Li5In2SbTe2S6 in P2; r2SCAN+rVV10; ρ_calc: 3.58 g cm⁻³; signed distance to the hull of all other phases (positive above): 85 meV/atom; cohesive energy: 3.41 eV/atom
YAl2 in P6/mmm; r²SCAN; ρ_calc: 3.77 g cm⁻³; signed distance to the hull of all other phases (positive above): 38 meV/atom; cohesive energy: 4.31 eV/atom; electronic density of states at the Fermi level N(E_F): 0.39 per eV per atom; vs measured: YAl2 (Fd-3m): density = 3.933 g/cm³ (X-ray density)
NbSbO5 in Cc; r2SCAN+rVV10; ρ_calc: 6.00 g cm⁻³; signed distance to the hull of all other phases (positive above): 6 meV/atom; cohesive energy: 5.64 eV/atom
MgNiIn4Al4F30 in P-1; r2SCAN+rVV10; ρ_calc: 4.34 g cm⁻³; signed distance to the hull of all other phases (positive above): 30 meV/atom; cohesive energy: 4.65 eV/atom